[r²SCAN] lithium hydrogen selenide (space group Cc), neutral H-site vacancy, 72-site supercell, all Δμ = 0 relative to the elemental phases: E_form = 1.12 eV
[HSE06] ordered Ta0.6Nb0.4C (space group Immm), neutral Ta-site vacancy (site 1 of 2), 50-site supercell, all Δμ = 0 relative to the elemental phases (remark: doubtful: it includes the strain energy of another functional's geometry): E_form = 4.41 eV
[r²SCAN+rVV10+SOC] MgPb2SnSe4 (space group P-1), neutral Se-site vacancy (next to 1 Mg, 3 Pb and 2 Sn), 32-site supercell, all Δμ = 0 relative to the elemental phases (remark: doubtful: it includes the strain energy of another functional's geometry): E_form = 2.43 eV
[optB88-vdW] Sc4AuZnGa2 (space group R-3m), neutral Ga-site vacancy, 32-site supercell, all Δμ = 0 relative to the elemental phases (remark: doubtful: it includes the strain energy of another functional's geometry): E_form = 1.86 eV
[r²SCAN] In5N2PAs2 (space group Imm2), neutral In-site vacancy (next to 3 N), 30-site supercell, all Δμ = 0 relative to the elemental phases: E_form = 4.45 eV
[r²SCAN] ordered GaP0.75Sb0.25 (space group I-42m), neutral P-site vacancy (site 1 of 2), 32-site supercell, all Δμ = 0 relative to the elemental phases: E_form = 3.48 eV
[HSE06] Ca3AuAl3Ge2 (space group P31m), neutral B interstitial, 27-site supercell, all Δμ = 0 relative to the elemental phases (remark: doubtful: it includes the strain energy of another functional's geometry): E_form = 2.30 eV
[r²SCAN] Mg5Rh4Ga2 (space group P-1), neutral Ga-site vacancy, 33-site supercell, all Δμ = 0 relative to the elemental phases: E_form = 2.77 eV